Relaxed structures from a DFT study of Cd on Si's site at the perfect screw dislocation in Si (Fd-3m)

They can include metastable forms and reference structures, such as a clean host or a free molecule. Learned potentials proposed many of the starting structures, and made any amorphous part.

The defect in the dipole's cell (CdSi575), relaxed in r2SCAN:
576
Lattice="20.3435 -18.8596 1.9249 19.8426 18.8596 -1.9245 0 0 15.3992" pbc="T T T"
Si 28.893 9.818 -0.966
Si 13.284 8.969 -0.682
Si 26.658 9.08 -0.747
Si 24.426 5.972 -0.566
Si 13.277 6.614 -0.618
Si 24.414 13.008 -0.579
Si 17.76 5.88 -0.458
Si 19.979 6.687 -0.452
Si 19.973 9.043 -0.495
Si 15.504 9.776 -0.55
Si 22.195 9.845 -0.541
Si 15.504 12.134 -0.519
Si 22.19 12.204 -0.488
Si 17.723 12.936 -0.446
Si 17.786 3.526 -0.316
Si 17.704 15.291 -0.317
Si 19.915 16.105 -0.296
Si 19.853 18.458 -0.05
Si 15.727 0.367 -0.021
Si 22.305 0.424 -0.037
Si 39.066 0.388 0.003
Si 13.564 -0.451 0.055
Si 5.597 0.443 0.081
Si 28.827 0.561 0.133
Si 24.652 -3.484 0.426
Si 13.501 -2.81 0.365
Si 5.486 2.788 0.361
Si 34.526 3.472 0.374
Si 32.307 2.649 0.484
Si 11.317 -3.701 0.645
Si 26.861 -2.652 0.596
Si 7.716 3.513 0.613
Si 11.307 -6.019 0.717
Si 7.709 5.888 0.713
Si 30.025 6.681 0.829
Si 29.14 -9.023 0.938
Si 29.139 -6.654 0.869
Si 30.026 9.036 0.911
Si 9.055 -6.684 1.038
Si 9.924 9.021 0.985
Si 27.775 6.018 1.144
Si 9.923 6.656 1.06
Si 31.36 -5.896 1.19
Si 27.771 3.704 1.192
Si 12.16 9.766 1.198
Si 25.547 9.846 1.231
Si 31.354 -3.522 1.279
Si 25.545 12.211 1.296
Si 6.764 -2.664 1.378
Si 12.2 2.68 1.356
Si 14.407 5.848 1.352
Si 16.629 6.649 1.442
Si 23.321 6.707 1.397
Si 16.625 9.005 1.392
Si 23.318 9.064 1.369
Si 18.846 9.809 1.43
Si 14.38 12.916 1.394
Si 4.546 -3.488 1.497
Si 33.586 -2.8 1.527
Si 25.545 2.92 1.45
Si 14.42 3.49 1.498
Si 21.1 5.908 1.48
Si 18.839 12.164 1.473
Si 21.057 12.969 1.461
Si 10.282 -0.549 1.608
Si 18.908 2.739 1.642
Si 21.118 3.553 1.613
Si 21.031 15.323 1.601
Si 25.512 0.63 1.747
Si 33.478 -0.455 1.789
Si 2.199 0.418 1.904
Si 12.4 0.356 1.889
Si 18.977 0.389 1.912
Si 35.702 0.361 1.897
Si 16.773 -0.429 1.962
Si 6.677 -0.338 2.028
Si 23.399 -0.342 1.951
Si 19.159 -16.119 2.174
Si 21.369 -15.303 2.2
Si 21.311 -3.514 2.238
Si 16.829 -2.781 2.196
Si 21.348 -12.947 2.334
Si 19.096 -6.688 2.348
Si 14.617 -3.586 2.295
Si 23.537 -2.694 2.303
Si 35.654 2.704 2.252
Si 4.361 3.578 2.287
Si 16.883 -12.215 2.369
Si 23.566 -12.143 2.414
Si 16.877 -9.856 2.423
Si 19.1 -9.048 2.386
Si 14.631 -5.941 2.422
Si 21.318 -5.876 2.367
Si 14.66 -13.023 2.453
Si 23.566 -9.784 2.452
Si 25.791 -6.612 2.541
Si 10.152 -2.774 2.513
Si 28.964 0.543 2.549
Si 31.154 3.484 2.524
Si 12.417 -9.085 2.617
Si 25.784 -8.972 2.596
Si 12.417 -6.738 2.629
Si 28.022 -5.832 2.735
Si 28.02 -3.444 2.671
Si 8.811 2.871 2.66
Si 31.155 5.847 2.679
Si 8.709 0.565 2.935
Si 28.892 9.824 2.892
Si 7.934 -5.869 3.032
Si 28.909 2.821 3.011
Si 32.507 -6.743 3.114
Si 11.057 5.852 3.052
Si 26.663 6.704 3.136
Si 26.663 9.064 3.133
Si 7.946 -3.5 3.154
Si 30.259 -2.776 3.23
Si 11.058 3.486 3.19
Si 13.281 6.638 3.236
Si 13.276 9 3.172
Si 24.437 5.928 3.324
Si 15.503 9.784 3.301
Si 22.191 9.838 3.308
Si 15.498 12.14 3.33
Si 24.41 12.997 3.26
Si 34.716 -3.587 3.444
Si 24.447 3.57 3.442
Si 17.752 5.872 3.39
Si 19.973 6.68 3.395
Si 19.969 9.036 3.353
Si 22.187 12.196 3.359
Si 17.718 12.943 3.405
Si 36.928 -2.783 3.547
Si 3.397 -2.718 3.479
Si 15.558 2.7 3.48
Si 17.773 3.516 3.529
Si 17.696 15.299 3.536
Si 22.232 2.773 3.56
Si 19.908 16.109 3.56
Cd 26.849 -0.347 3.705
Si 3.243 -0.377 3.818
Si 36.875 -0.429 3.774
Si 15.598 0.358 3.837
Si 22.275 0.423 3.837
Si 32.52 0.352 3.842
Si 39.082 0.385 3.828
Si 19.835 18.46 3.824
Si 13.374 -0.458 3.936
Si 20.089 -0.401 3.863
Si 5.407 0.438 3.899
Si 22.495 -16.092 4.099
Si 18.029 -15.344 4.132
Si 17.948 -3.568 4.135
Si 20.159 -2.752 4.121
Si 30.393 -0.544 4.068
Si 13.486 -2.803 4.213
Si 5.472 2.797 4.212
Si 34.513 3.485 4.237
Si 18.005 -12.987 4.273
Si 24.686 -12.928 4.341
Si 20.226 -12.179 4.268
Si 20.218 -9.821 4.314
Si 15.752 -6.726 4.335
Si 22.436 -6.657 4.319
Si 17.97 -5.923 4.265
Si 24.669 -3.482 4.31
Si 13.541 -12.241 4.424
Si 15.756 -9.082 4.364
Si 22.441 -9.017 4.362
Si 24.659 -5.851 4.43
Si 32.29 2.674 4.364
Si 26.909 -12.146 4.516
Si 13.538 -9.888 4.495
Si 26.91 -9.79 4.534
Si 11.255 -3.528 4.46
Si 7.656 3.688 4.5
Si 11.264 -5.903 4.554
Si 26.919 -2.78 4.591
Si 7.668 6.007 4.579
Si 29.146 -6.68 4.718
Si 30.01 6.631 4.67
Si 29.14 -9.04 4.78
Si 9.929 9.027 4.838
Si 30.013 8.999 4.754
Si 9.049 -6.672 4.898
Si 9.921 6.669 4.905
Si 31.401 -6.02 5.028
Si 27.797 5.834 5.001
Si 31.421 -3.701 5.094
Si 27.805 3.44 5.076
Si 12.16 9.776 5.076
Si 25.531 9.866 5.077
Si 25.531 12.221 5.148
Si 6.773 -2.696 5.198
Si 12.209 2.651 5.234
Si 14.405 5.835 5.199
Si 23.311 6.708 5.248
Si 16.625 9.003 5.239
Si 23.312 9.066 5.218
Si 4.552 -3.505 5.335
Si 25.574 2.693 5.34
Si 21.091 5.909 5.33
Si 16.628 6.644 5.292
Si 18.847 9.808 5.278
Si 18.843 12.165 5.319
Si 14.384 12.915 5.254
Si 21.064 12.973 5.308
Si 33.605 -2.812 5.377
Si 14.428 3.472 5.352
Si 21.041 15.33 5.446
Si 8.689 0.534 5.456
Si 18.897 2.739 5.488
Si 21.107 3.554 5.463
Si 33.671 -0.454 5.682
Si 6.571 -0.372 5.733
Si 18.958 0.387 5.739
Si 16.77 -0.434 5.764
Si 23.331 -0.404 5.819
Si 25.516 0.334 5.767
Si 2.198 0.416 5.802
Si 35.834 0.361 5.762
Si 12.295 0.325 5.882
Si 19.164 -16.125 6.019
Si 21.375 -15.314 6.046
Si 16.819 -2.785 6.035
Si 14.609 -3.596 6.139
Si 21.263 -3.547 6.086
Si 35.672 2.701 6.093
Si 4.357 3.574 6.143
Si 21.35 -12.959 6.182
Si 16.879 -12.215 6.222
Si 19.092 -9.056 6.239
Si 19.08 -6.701 6.202
Si 21.298 -5.899 6.219
Si 23.473 -2.744 6.155
Si 14.658 -13.018 6.315
Si 23.569 -12.157 6.264
Si 16.872 -9.859 6.276
Si 23.56 -9.802 6.301
Si 14.625 -5.952 6.263
Si 12.401 -9.098 6.439
Si 25.787 -9.026 6.441
Si 12.403 -6.739 6.43
Si 25.783 -6.667 6.39
Si 8.82 2.757 6.367
Si 31.116 3.469 6.413
Si 28.048 -3.601 6.53
Si 10.162 -2.883 6.506
Si 31.13 5.839 6.538
Si 28.024 -5.943 6.615
Si 30.34 -0.575 6.62
Si 28.887 9.804 6.732
Si 10.263 -0.578 6.785
Si 7.917 -5.865 6.89
Si 30.278 -2.886 6.941
Si 11.039 5.848 6.897
Si 26.653 6.698 6.929
Si 26.655 9.053 6.948
Si 32.506 -6.73 7.011
Si 7.915 -3.499 7.032
Si 28.904 2.736 7.043
Si 11.027 3.481 7.012
Si 13.284 8.966 7.017
Si 24.439 5.898 7.145
Si 13.277 6.612 7.081
Si 24.413 13.009 7.119
Si 17.758 5.879 7.242
Si 19.977 6.686 7.248
Si 19.971 9.042 7.205
Si 15.503 9.775 7.15
Si 22.193 9.845 7.158
Si 15.505 12.132 7.181
Si 22.189 12.204 7.211
Si 34.716 -3.591 7.301
Si 3.416 -2.719 7.321
Si 15.574 2.708 7.339
Si 24.45 3.529 7.266
Si 17.723 12.936 7.254
Si 36.925 -2.782 7.409
Si 22.225 2.758 7.401
Si 17.783 3.525 7.384
Si 17.705 15.291 7.383
Si 19.915 16.108 7.404
Si 32.381 0.317 7.54
Si 19.856 18.46 7.649
Si 3.373 -0.375 7.677
Si 20.026 -0.41 7.716
Si 26.635 -0.409 7.735
Si 36.883 -0.432 7.673
Si 15.727 0.365 7.679
Si 22.213 0.41 7.692
Si 39.069 0.388 7.703
Si 13.563 -0.453 7.753
Si 5.597 0.442 7.781
Si 22.488 -16.091 7.96
Si 18.039 -15.339 7.976
Si 17.928 -3.57 7.986
Si 20.136 -2.759 7.973
Si 28.757 0.516 7.957
Si 18.01 -12.986 8.12
Si 20.228 -12.181 8.115
Si 17.955 -5.926 8.116
Si 24.632 -3.517 8.131
Si 13.499 -2.813 8.064
Si 5.485 2.787 8.061
Si 34.523 3.467 8.075
Si 24.687 -12.93 8.202
Si 20.218 -9.826 8.162
Si 15.745 -9.086 8.215
Si 22.438 -9.023 8.211
Si 15.737 -6.729 8.187
Si 22.428 -6.668 8.166
Si 32.304 2.642 8.189
Si 13.519 -12.237 8.278
Si 13.518 -9.872 8.344
Si 24.652 -5.873 8.27
Si 11.315 -3.705 8.344
Si 26.859 -2.723 8.3
Si 7.717 3.51 8.314
Si 26.902 -12.132 8.416
Si 26.907 -9.783 8.416
Si 11.303 -6.025 8.416
Si 7.709 5.884 8.415
Si 30.011 6.663 8.529
Si 29.15 -9.062 8.65
Si 29.158 -6.709 8.591
Si 30.018 9.022 8.61
Si 9.052 -6.694 8.737
Si 9.929 9.006 8.699
Si 27.76 5.993 8.848
Si 9.926 6.646 8.768
Si 31.367 -5.909 8.892
Si 27.744 3.672 8.91
Si 12.163 9.76 8.9
Si 25.547 9.842 8.921
Si 31.369 -3.534 8.979
Si 25.545 12.208 8.99
Si 6.764 -2.664 9.077
Si 12.199 2.68 9.057
Si 14.406 5.847 9.053
Si 16.628 6.649 9.142
Si 23.324 6.694 9.084
Si 16.624 9.005 9.092
Si 23.32 9.056 9.058
Si 18.845 9.809 9.13
Si 14.384 12.914 9.096
Si 4.546 -3.487 9.196
Si 33.594 -2.803 9.229
Si 25.56 2.779 9.209
Si 14.42 3.489 9.199
Si 21.099 5.904 9.178
Si 18.839 12.165 9.173
Si 21.056 12.973 9.158
Si 10.283 -0.55 9.307
Si 18.906 2.736 9.343
Si 21.119 3.548 9.315
Si 21.03 15.326 9.3
Si 33.481 -0.456 9.484
Si 23.32 -0.389 9.641
Si 2.201 0.419 9.604
Si 12.401 0.356 9.589
Si 18.954 0.387 9.631
Si 25.486 0.424 9.563
Si 35.706 0.36 9.594
Si 16.756 -0.432 9.671
Si 6.677 -0.339 9.728
Si 19.158 -16.12 9.873
Si 21.369 -15.304 9.9
Si 21.268 -3.543 9.93
Si 16.821 -2.785 9.899
Si 35.659 2.704 9.95
Si 21.346 -12.95 10.034
Si 19.081 -6.702 10.048
Si 14.611 -3.591 9.996
Si 23.478 -2.73 9.988
Si 4.361 3.578 9.987
Si 16.878 -12.222 10.069
Si 23.564 -12.147 10.115
Si 16.87 -9.864 10.123
Si 19.092 -9.058 10.086
Si 14.625 -5.946 10.123
Si 21.299 -5.896 10.066
Si 14.654 -13.029 10.153
Si 23.563 -9.79 10.152
Si 25.787 -6.631 10.24
Si 10.154 -2.775 10.212
Si 31.154 3.478 10.231
Si 12.41 -9.095 10.317
Si 25.782 -8.985 10.295
Si 12.412 -6.746 10.329
Si 28.039 -3.504 10.331
Si 28.026 -5.872 10.435
Si 8.812 2.87 10.362
Si 31.151 5.844 10.379
Si 28.797 0.549 10.485
Si 8.71 0.563 10.636
Si 28.892 9.827 10.589
Si 7.934 -5.871 10.729
Si 28.906 2.859 10.745
Si 32.513 -6.749 10.816
Si 11.058 5.848 10.758
Si 26.658 6.72 10.83
Si 26.661 9.075 10.828
Si 7.946 -3.501 10.852
Si 30.26 -2.786 10.918
Si 11.059 3.483 10.894
Si 13.282 6.637 10.938
Si 13.278 8.999 10.875
Si 24.436 5.932 11.011
Si 15.504 9.783 11.002
Si 22.19 9.843 10.995
Si 15.499 12.139 11.033
Si 24.411 12.998 10.955
Si 34.718 -3.59 11.147
Si 24.449 3.577 11.131
Si 17.753 5.873 11.089
Si 19.973 6.68 11.093
Si 19.97 9.036 11.051
Si 22.187 12.199 11.052
Si 17.718 12.943 11.106
Si 36.93 -2.783 11.248
Si 3.397 -2.717 11.179
Si 15.558 2.7 11.181
Si 17.774 3.516 11.229
Si 17.697 15.299 11.237
Si 22.239 2.768 11.26
Si 19.908 16.11 11.26
Si 26.769 -0.343 11.42
Si 3.244 -0.376 11.518
Si 36.88 -0.429 11.471
Si 15.593 0.359 11.546
Si 32.515 0.358 11.528
Si 39.086 0.387 11.527
Si 19.835 18.46 11.524
Si 13.371 -0.458 11.641
Si 20.09 -0.402 11.572
Si 5.408 0.439 11.599
Si 22.279 0.419 11.551
Si 22.495 -16.091 11.799
Si 18.033 -15.344 11.831
Si 17.945 -3.569 11.838
Si 20.155 -2.753 11.824
Si 30.401 -0.559 11.784
Si 13.487 -2.802 11.916
Si 5.472 2.798 11.912
Si 34.525 3.489 11.935
Si 18.006 -12.987 11.972
Si 24.687 -12.928 12.042
Si 20.226 -12.178 11.968
Si 20.219 -9.82 12.014
Si 15.751 -6.727 12.036
Si 22.435 -6.655 12.015
Si 17.969 -5.923 11.966
Si 24.635 -3.484 11.973
Si 13.538 -12.244 12.124
Si 15.754 -9.084 12.064
Si 22.441 -9.015 12.062
Si 24.658 -5.847 12.119
Si 26.855 -2.662 12.104
Si 32.306 2.682 12.063
Si 26.909 -12.147 12.217
Si 13.536 -9.89 12.195
Si 26.909 -9.792 12.237
Si 11.256 -3.527 12.161
Si 7.656 3.689 12.201
Si 11.264 -5.901 12.253
Si 7.668 6.009 12.28
Si 29.145 -6.679 12.424
Si 30.021 6.656 12.369
Si 29.138 -9.039 12.487
Si 9.927 9.033 12.541
Si 30.021 9.018 12.453
Si 9.05 -6.669 12.596
Si 9.92 6.673 12.608
Si 31.403 -6.023 12.726
Si 27.802 5.898 12.704
Si 31.415 -3.705 12.795
Si 27.806 3.529 12.777
Si 12.159 9.779 12.777
Si 25.531 9.875 12.774
Si 25.532 12.227 12.846
Si 6.774 -2.696 12.896
Si 12.211 2.65 12.936
Si 14.407 5.836 12.9
Si 23.304 6.734 12.927
Si 16.627 9.003 12.94
Si 23.308 9.084 12.906
Si 4.553 -3.504 13.032
Si 21.093 5.912 13.027
Si 16.629 6.644 12.992
Si 18.849 9.808 12.978
Si 18.844 12.165 13.019
Si 14.383 12.917 12.954
Si 21.066 12.971 13.006
Si 33.6 -2.81 13.075
Si 25.579 2.795 13.054
Si 14.429 3.473 13.053
Si 21.043 15.328 13.145
Si 8.689 0.534 13.156
Si 18.901 2.74 13.187
Si 21.111 3.556 13.159
Si 33.674 -0.45 13.369
Si 6.571 -0.372 13.432
Si 18.969 0.389 13.447
Si 25.685 0.451 13.353
Si 16.778 -0.432 13.47
Si 23.461 -0.365 13.476
Si 2.198 0.417 13.503
Si 35.837 0.363 13.454
Si 12.293 0.325 13.585
Si 19.167 -16.122 13.718
Si 21.378 -15.311 13.746
Si 16.827 -2.781 13.741
Si 14.615 -3.592 13.842
Si 21.289 -3.523 13.782
Si 23.504 -2.706 13.841
Si 35.678 2.703 13.793
Si 4.358 3.578 13.843
Si 21.353 -12.955 13.882
Si 16.884 -12.209 13.921
Si 19.099 -9.046 13.939
Si 19.093 -6.69 13.901
Si 21.313 -5.88 13.917
Si 14.663 -13.013 14.014
Si 23.572 -12.15 13.964
Si 16.878 -9.852 13.975
Si 23.565 -9.793 14.001
Si 14.631 -5.946 13.964
Si 12.408 -9.087 14.138
Si 25.791 -9.008 14.138
Si 12.408 -6.73 14.13
Si 25.786 -6.645 14.082
Si 8.82 2.757 14.067
Si 31.14 3.496 14.101
Si 28.002 -3.482 14.16
Si 10.163 -2.882 14.206
Si 31.144 5.862 14.235
Si 28.008 -5.853 14.276
Si 30.393 -0.586 14.272
Si 10.262 -0.577 14.487
Si 7.918 -5.862 14.588
Si 30.261 -2.879 14.631
Si 11.04 5.849 14.596
Si 26.655 6.735 14.635
Si 32.504 -6.726 14.713
Si 7.916 -3.497 14.731
Si 28.926 2.792 14.703
Si 11.027 3.481 14.712
Si 24.423 3.636 14.934
Si 34.711 -3.589 15.001
Si 3.417 -2.72 15.02
Si 15.576 2.709 15.039
Si 36.922 -2.782 15.108
Si 22.234 2.776 15.1
Si 32.401 0.324 15.235
Si 3.373 -0.376 15.376
Si 20.091 -0.394 15.403
Si 36.877 -0.432 15.372
Si 26.682 -0.328 15.397
Si 22.49 -16.089 15.66
Si 18.044 -15.335 15.677
Si 17.952 -3.557 15.688
Si 20.168 -2.744 15.676
Si 18.015 -12.981 15.82
Si 20.232 -12.174 15.814
Si 17.969 -5.914 15.816
Si 24.689 -12.926 15.901
Si 20.225 -9.817 15.861
Si 15.755 -9.075 15.915
Si 22.445 -9.01 15.91
Si 15.749 -6.719 15.887
Si 22.442 -6.651 15.866
Si 13.531 -12.222 15.976
Si 13.527 -9.859 16.043
Si 24.664 -5.846 15.966
Si 26.903 -12.123 16.115
Si 26.906 -9.77 16.113
